Q: What does rev-vdW-DF2 give for HfCl4 on clean Cu(111) (molecular adsorption, coverage 1.14 nm⁻²)?
A: The shortest bond from adsorbate Hf to surface Cu is 2.54 Å.